compound; space group; system; method; remark; formation energy [eV]
Mg4Ag3Ge; R-3m, No. 166; neutral V_{Mg} center (14-fold site), 32-atom supercell, elemental reference states; DFT (LDA); doubtful: it includes the strain energy of another functional's geometry; 1.7
EuMg2Sb2; P-3m1; neutral Kr interstitial, 30-atom cell, from the pure elements; MACE-MPA-0 (machine-learned potential); -; 0.9
BiSbTe3; -; neutral Bi-on-Sb antisite in a sheet, 20-atom cell, from the pure elements; DFT-r2SCAN; -; -0.3
Ti2FeCoSb2; P-4m2, No. 115; neutral V_{Fe} center, 24-atom supercell, elemental reference states; DFT-PBEsol; -; 0.4